Calculated properties

monoclinic HfO2 in No. 14, vacancy–Nb defect pair (V_O–Nb_Hf), charge -2, spin 1/2, on the O site with 4 Hf at a mean 2.20 Å, about C1 symmetry, nucleus: Nb with 6 O at 2.08 to 2.36 Å, part of the defect and with the most spin by DD-PBE0 on HSE06 geometries (remark: transition-metal guests' couplings missed their lab check; much of the isotropic part may be the PAW potential's error; the PAW potential put a test molecule's isotropic part far off; the orbital term is left out, and may be large) → ⁹³Nb isotropic hyperfine coupling constant -187 MHz
baddeleyite (ZrO2), Nb–Ge defect pair (Nb_Zr–Ge_Zr), charge 0, spin 1/2, about C1 symmetry, nucleus: Nb with 7 O at 1.94 to 2.30 Å, part of the defect, 3.88 Å from the atom with the most spin by PBEsol on HSE06 geometries (remark: transition-metal guests' couplings missed their lab check; this charge is never the stable one) → ⁹³Nb isotropic hyperfine coupling constant -8.46 MHz, anisotropic hyperfine constant b of ⁹³Nb (A∥ = a + 2b) 2.88 MHz